Simulation summary

Compound, System, Theory, Remark, Result
a-Si₃N₄ surface bearing 4.3 NH₂ groups and 4.3 NH groups per nm², "reaction Mo(CO)6 → Mo(CO)5* + CO at a full inhibitor layer of methanesulfonic acid (bound by MeSO3H + NH2* → CH3SO3* + NH3; 3.4 per nm²), less one molecule per cell,, 1.16 nm² cell", r2SCAN+rVV10, one patch of a glass that a learned potential made; the slab has a lower form, reacting Mo···N separation at the transition state 3.16 Å; reacting Mo···C separation at the transition state 2.92 Å
pristine TiN(100), "reaction Mo(NtBu)2(NMe2)2 → Mo(NtBu)2(NMe2)* + NMe2* (Mo(NtBu)2(NMe2)2 = bis(tert-butylimido)bis(dimethylamido)molybdenum) at a full inhibitor layer of butanal (bound by butanal → C4H7O* + ½ H2; 5.6 per nm²), less one molecule per cell,, 1.78 nm² cell", r2SCAN+rVV10, an unconfirmed saddle, reacting Mo···N separation at the transition state 2.85 Å; reacting N···Ti separation at the transition state 2.30 Å
bare Mo(110), "reaction Mo(NtBu)2(NMe2)2 → Mo(NtBu)2(NMe2)* + NMe2* (Mo(NtBu)2(NMe2)2 = bis(tert-butylimido)bis(dimethylamido)molybdenum) at a full inhibitor layer of trimethoxy(propyl)silane (bound by Si(nPr)(OMe)3 → SiC5H13O2* + CH2O* + ½ H2; 2.0 per nm²), 1.54 nm² cell", r2SCAN+rVV10, "the inhibitors move aside, over an unknown barrier", "transition-state Mo-N distance of the reacting pairs, shorter of the two 2.35 Å; longer of the two reacting Mo-N distances at the TS 2.91 Å"
clean (110) surface of tungsten, "reaction Mo(NtBu)2(NMe2)2 → Mo(NtBu)2(NMe2)* + NMe2* (Mo(NtBu)2(NMe2)2 = bis(tert-butylimido)bis(dimethylamido)molybdenum) at a full inhibitor layer of acetylacetone (enol) (bound by Hacac → C5H7O2* + ½ H2; 2.7 per nm²), less one molecule per cell,, 1.48 nm² cell", r2SCAN+rVV10, its electronic state is in doubt, reacting Mo···N separation at the transition state 3.22 Å; reacting N···W separation at the transition state 2.17 Å